Simulation summary

WC gives BP in No. 187 (remark: doubtful: it includes the strain energy of another functional's geometry) an energy relative to zinc blende of 1260 meV atom⁻¹.

PW91 gives 4H-ZnS (P63mc before relaxation) an energy relative to zinc blende of 1.61 meV atom⁻¹.

optB88-vdW predicts that ZnSe in No. 194 has an energy relative to zinc blende of 236.7 meV atom⁻¹.

LDA predicts that BN in No. 42 (remark: doubtful: it includes the strain energy of another functional's geometry) has an energy relative to zinc blende of 63.65 meV atom⁻¹.

GGA-PBE gives wurtzite InSb in P63mc (started as wurtzite) an energy relative to zinc blende of 12.06 meV atom⁻¹.

GGA-PBE gives wurtzite CdTe in P63mc an energy relative to zinc blende of 4.01 meV atom⁻¹.

MEAM (force field) predicts that 6H-SiC in P63mc (started as P63mc (form 2)) has an energy relative to zinc blende of 4.27 meV atom⁻¹.